Compound, Method, Remark, Ni-P distance in the transition state (breaking bond) [Å], Magnitude of the transition state's imaginary frequency (rigid slab) [cm-1], Net Bader charge on the adsorbate in the transition state [e], Zero-point correction to the forward barrier [eV]
surface reaction Ni(PF3)3_ads → Ni(PF3)2_ads + PF3_ads at the Al/Ni-terminated (110) surface of NiAl, rev-vdW-DF2, an earlier saddle may be higher, 3.38, 24, -0.75, -0.01
surface reaction Ni(PF3)2_ads → Ni(PF3)_ads + PF3_ads at the Ni/Si-terminated (111) surface of NiSi, rev-vdW-DF2, -, 2.54, 50, -0.30, -0.03